[HSE06 hybrid DFT] Hg3AsS4Br (P63mc, No. 186), Cu substitutional on Hg, 1 out of 12 (remark: doubtful: it relaxed to a cell whose proportions differ from the given one's by over 8%): substitution energy = 0.6 eV
[MS0] YCu4Ga6 (P-6m2, No. 187), Cd substitutional on Ga (12-fold site), 1 out of 18: density of states within about 0.4 eV of the Fermi level = 0.300 states/eV per atom
[PET-MAD-S 1.6 (machine-learned potential)] Ti6AuGa5 (Immm): bulk modulus = 118 GPa
[DFT-LDA] TlNi3O6 (C2/m, No. 12): density of states within about 0.2 eV of the Fermi level = 0.689 states/eV per atom